DFT results

HSE06 gives a (100) slab of AgAu$_{4}$Pd$_{4}$ [No. 139] (16.9 Å film) a workfunction of 4.99 eV.
PBEsol gives Ba substituting for Mg in CsKMgPb [P21/m] (1 in 8) a theoretical HOMO-LUMO energy gap ΔE$_{HL}$ of 0.000 eV.
HSE06 gives a (10-10) slab of Ni$_{3}$CoNb$_{2}$ [No. 194] (4.1 Å film) a net magnetic moment μ of 0.57 Bohr magnetons per atom.
LDA predicts that lithium at the magnesium position (LiMg) in Al$_{2}$GaZnMg [No. 107] (1 in 5) (remark: doubtful: it includes the strain energy of another functional's geometry) has a ΔE$_{sub}$ of -0.19 eV.
LDA+U predicts that Cu$_{4}$As$_{4}$ClF$_{19}$ [No. 1] (remark: not the ground state) has a max. atomic spin moment m$_{s}$ of 0.770 Bohr magnetons.
MVS gives a neutral Cu-on-Zr antisite (20-fold site) in ZrCu3 [C2/m] (36-atom cell) a mean density of states in a window of roughly ±0.4 eV centred on E$_{F}$ of 0.770 states/eV per atom.
PET-MAD-S 1.6 (machine-learned potential) predicts that ordered MoSTe$_{0.5}$Se$_{0.5}$ [No. 44] has a volume of 20.9 Å3/atom.
HSE03 gives a neutral tin vacancy (VSn) in Sn$_{2}$Ag [No. 139] (27-atom cell) a mean density of states in a window of roughly ±0.4 eV centred on E$_{F}$ of 0.371 states/eV per atom.
PBEsol+DMFT gives VMo$_{2}$WSe$_{8}$ [No. 25] a largest lasting magnetic moment of any d shell in the paramagnetic regime of 0.444 Bohr magnetons and a largest unscreened (instantaneous) d-shell local moment of 1.871 Bohr magnetons.
PET-OMat-S (machine-learned potential) predicts that a Ni substitutional on Co in orthorhombic Ca2CoCuN2 [Pmmm] (substitution level 1/4) has a ΔE$_{sub}$ of -0.34 eV.
BEEF-vdW predicts that a (001) slab of NiBa$_{2}$N$_{2}$ [No. 139] (18.9 Å film) has a max. atomic spin moment m$_{s}$ of 0.941 Bohr magnetons.
LDA predicts that gallium at the platinum position (GaPt) in AuPt$_{2}$Sr$_{4}$ [No. 166] (12.5% Ga) has a mean density of states in a window of roughly ±0.4 eV centred on E$_{F}$ of 0.575 states/eV per atom.